DFT results

At the r2SCAN+D3(BJ) level, Hf2S3Te [C2/m] (+2% uniaxial strain along [010]) shows a maximum first-shell Hf–neighbour separation r_max of 2.564 Å and a strain averaged over the two transverse directions of -0.404 %.

According to r2SCAN+D3(BJ), HfZr2S3Te3 [Cm] (at 1.5 GPa) has a maximum first-shell Hf–neighbour separation r_max of 2.504 Å and a relative change in volume ΔV/V0 of -4.608 %.

At the DFT-r2SCAN level, orthorhombic HfZr3Ti4Ge4 [Amm2, #38] (-2.4% (010) biaxial strain) shows a maximum first-shell Hf–neighbour separation r_max of 2.816 Å and an εzz (z normal to the (010) plane) of 1.655 %.

At the DFT-r2SCAN level, HfNb3In2 [P1] (-3% biaxial strain in the (001) plane) shows a maximum first-shell Hf–neighbour separation r_max of 3.631 Å and an εzz (z normal to the (001) plane) of 2.752 %.

At the DFT-HSE06 level, orthorhombic HfSiO4 [Cmmm, #65] shows a maximum first-shell Hf–neighbour separation r_max of 2.089 Å.

According to DFT-r2SCAN, orthorhombic CaPb2Hf3O9 [Cmmm, #65] (under 4.5 GPa) has a maximum first-shell Hf–neighbour separation r_max of 2.050 Å and a relative change in volume ΔV/V0 of -2.337 %.

According to r2SCAN+D3(BJ), orthorhombic HfTe5 [Cmcm, #63] ([100] axis strained uniaxially by -1.5%) has a maximum first-shell Hf–neighbour separation r_max of 2.960 Å and a strain averaged over the two transverse directions of 0.414 %.

According to DFT-r2SCAN, monoclinic ordered Hf0.625Zr0.375N [P2/m, #10] (-1.5% (001) biaxial strain) has a maximum first-shell Hf–neighbour separation r_max of 2.260 Å and an εzz (z normal to the (001) plane) of 1.260 %.

According to DFT-r2SCAN, Hf6AlGaN2 [Amm2] (-0.8% uniaxial strain along [001]) has a maximum first-shell Hf–neighbour separation r_max of 2.266 Å and a strain averaged over the two transverse directions of 0.215 %.

According to DFT-r2SCAN, monoclinic Hf2N2O [C2/m, #12] (-2% (001) biaxial strain) has a maximum first-shell Hf–neighbour separation r_max of 2.364 Å and an εzz (z normal to the (001) plane) of 1.479 %.

At the DFT-r2SCAN level, monoclinic Sc5HfN6 [C2/m, #12] ([100] axis strained uniaxially by -1%) shows a maximum first-shell Hf–neighbour separation r_max of 2.220 Å and a strain averaged over the two transverse directions of 0.191 %.

According to DFT-r2SCAN, orthorhombic Hf3SiO [Cmcm, #63] has a maximum first-shell Hf–neighbour separation r_max of 2.354 Å.

At the DFT-r2SCAN level, monoclinic Ag2HfSe3 [C2/m, #12] (under 1 GPa) shows a maximum first-shell Hf–neighbour separation r_max of 3.232 Å and a relative change in volume ΔV/V0 of -2.668 %.

According to HSE06+D3, triclinic HfZr2S5Te [P1, #1] has a maximum first-shell Hf–neighbour separation r_max of 2.540 Å.

According to DFT-r2SCAN, orthorhombic HfRh5 [Cmmm, #65] (-0.5% (001) biaxial strain) has a maximum first-shell Hf–neighbour separation r_max of 2.791 Å and an εzz (z normal to the (001) plane) of 0.512 %.

According to DFT-r2SCAN, Hf12Te3S [P1] (+1.2% biaxial strain in the (001) plane) has a maximum first-shell Hf–neighbour separation r_max of 3.623 Å and an εzz (z normal to the (001) plane) of -0.832 %.

According to DFT-r2SCAN, monoclinic ordered Hf0.25Ti0.75O2 [Cm, #8] (-1% (100) biaxial strain) has a maximum first-shell Hf–neighbour separation r_max of 2.145 Å and an εzz (z normal to the (100) plane) of 1.456 %.

According to HSE06+D3, monoclinic Hf2Zr2Se7Te [Pm, #6] ([100] axis strained uniaxially by -0.75%) has a maximum first-shell Hf–neighbour separation r_max of 2.877 Å and a strain averaged over the two transverse directions of 0.133 %.

At the r2SCAN+D3(BJ) level, orthorhombic ordered Hf0.5Zr0.5Se5 [Amm2, #38] (-1.2% (001) biaxial strain) shows a maximum first-shell Hf–neighbour separation r_max of 2.727 Å and an εzz (z normal to the (001) plane) of 0.414 %.

According to DFT-HSE06, BaHfSb2O8 [C2/m] (-1.5% biaxial strain in the (001) plane) has a maximum first-shell Hf–neighbour separation r_max of 2.080 Å and an εzz (z normal to the (001) plane) of 0.946 %.

At the DFT-r2SCAN level, orthorhombic HfSn2 [Cmcm, #63] shows a maximum first-shell Hf–neighbour separation r_max of 3.368 Å.

According to DFT-r2SCAN, orthorhombic Hf6Co4Cu5Au [Amm2, #38] ([001] axis strained uniaxially by -0.8%) has a maximum first-shell Hf–neighbour separation r_max of 2.592 Å and a strain averaged over the two transverse directions of 0.263 %.

At the DFT-r2SCAN level, HfNbTaTiC4 [P-1] shows a maximum first-shell Hf–neighbour separation r_max of 2.280 Å.

At the r2SCAN+D3(BJ) level, HfSe3 [P21/m] (-3% biaxial strain in the (001) plane) shows a maximum first-shell Hf–neighbour separation r_max of 2.803 Å and an εzz (z normal to the (001) plane) of 1.425 %.